Computed values

With PBEsol, we obtain for Sr3YAu4Al4 (Pm) a volume of 22.3 Å³/atom. With vdW-DF-C09, we obtain for Bi4Se3SCl4 (Pm) a volume of 26.6 Å³/atom.